DFT results

According to PBEsol on HSE06 geometries, As on Si's site next to Se on Si's site in diamond cubic Si in Fd-3m (charge 0, spin 1/2, about C3v symmetry, nucleus: Si with 4 Si at 2.36 Å, 4.46 Å from the atom with the most spin, mean of 3 alike) (remark: probably depends on the cell's size; the isotropic part lacks core polarization) has an A_iso(²⁹Si) of -15.8 MHz and an A_dip(²⁹Si) (A∥ = A_iso + 2A_dip) of 0.05 MHz.

According to DD-PBE0 on HSE06 geometries, O on C's site next to Ti on Si's site in 4H-SiC in P63mc (4H polytype, charge +1, spin 1/2, on the hexagonal site of C and the quasi-cubic site of Si, about Cs symmetry, nucleus: Si with 4 C at 1.83 to 1.91 Å, 3.11 Å from the atom with the most spin, mean of 2 alike) (remark: the isotropic part lacks core polarization) has an A_iso(²⁹Si) of -26.4 MHz and an A_dip(²⁹Si) (A∥ = A_iso + 2A_dip) of -1.27 MHz.

According to r2SCAN on HSE06 geometries, Se_N in beta-Si3N4 (charge +2, spin 1/2, on the N site with 3 Si at a mean 1.73 Å, about C3h symmetry, nucleus: Si with 4 N at 1.72 to 1.74 Å, 4.4 Å from the atom with the most spin, mean of 6 alike) (remark: the isotropic part lacks core polarization) has an A_iso(²⁹Si) of 0.52 MHz and an A_dip(²⁹Si) (A∥ = A_iso + 2A_dip) of -0.12 MHz.